DFT results

r²SCAN run on PtCuAg [No. 156] finished: colour CIELAB (L*) = 83, colour CIELAB (a*) = 1, colour CIELAB (b*) = 5, colour CIELAB (C*) = 5
r²SCAN run on V3W3Si2 [No. 155] finished: colour CIELAB (L*) = 81, colour CIELAB (a*) = 0.00, colour CIELAB (b*) = 1, colour CIELAB (C*) = 1
r²SCAN run on MgAg4 [No. 71] finished: colour CIELAB (L*) = 94, colour CIELAB (a*) = 0.00, colour CIELAB (b*) = 6, colour CIELAB (C*) = 6
r²SCAN run on ScZrN [No. 187] finished: colour CIELAB (L*) = 77, colour CIELAB (a*) = 0.00, colour CIELAB (b*) = 6, colour CIELAB (C*) = 6
r²SCAN run on TiRhPdZn [No. 119] finished: colour CIELAB (L*) = 77, colour CIELAB (a*) = 1, colour CIELAB (b*) = 0.00, colour CIELAB (C*) = 1
r²SCAN run on SrZrNbIr2 [No. 119] finished: colour CIELAB (L*) = 70, colour CIELAB (a*) = 1, colour CIELAB (b*) = -3, colour CIELAB (C*) = 3
r²SCAN run on MgPt5Bi [No. 123] finished: colour CIELAB (L*) = 85, colour CIELAB (a*) = 0.00, colour CIELAB (b*) = 0.00, colour CIELAB (C*) = 1
r²SCAN run on Ca2Ge2Si [No. 12] finished: colour CIELAB (L*) = 69, colour CIELAB (a*) = 2, colour CIELAB (b*) = -3, colour CIELAB (C*) = 3
r²SCAN run on La3Ni2Zn9 [No. 71] finished: colour CIELAB (L*) = 82, colour CIELAB (a*) = 1, colour CIELAB (b*) = 1, colour CIELAB (C*) = 1
r²SCAN run on Rh5Si2B [No. 55] finished: colour CIELAB (L*) = 78, colour CIELAB (a*) = 2, colour CIELAB (b*) = 5, colour CIELAB (C*) = 6
r²SCAN run on SrCu2Ge [No. 194] finished: colour CIELAB (L*) = 76, colour CIELAB (a*) = 6, colour CIELAB (b*) = 5, colour CIELAB (C*) = 8
r2SCAN+U run on LaMn3Ti4O12 [No. 204] finished: colour CIELAB (L*) = 50, colour CIELAB (a*) = -1, colour CIELAB (b*) = 3, colour CIELAB (C*) = 3